r2SCAN ΔSCF predicts that a defect pair of Se-site N and Se-site Cl in 2H-WSe2 (2H polytype, at the measured lattice, charge 0, atom: W with 1 N at 2.00 Å, 4 Se at 2.52 to 2.54 Å and 1 Cl at 2.54 Å, 2.0 Å from the defect) (remark: such values missed their lab check, which had only other elements) has a core-level W 4f binding-energy shift (relative to the perfect crystal) of 0.38 eV, an initial-state part of the W 4f shift (relative to the perfect crystal) of 0.36 eV and a final-state (screening) part of the W 4f shift (relative to the perfect crystal) of 0.02 eV.
HSE06 ΔSCF on r2SCAN geometries gives a defect pair of S-site N and S-site Cl in 2H-WS2 (2H polytype, at the measured lattice, charge 0, atom: W with 1 N at 2.01 Å, 4 S at 2.39 to 2.40 Å and 1 Cl at 2.52 Å, 2.0 Å from the defect) (remark: such values missed their lab check, which had only other elements) a core-level W 4f binding-energy shift (relative to the perfect crystal) of 0.31 eV.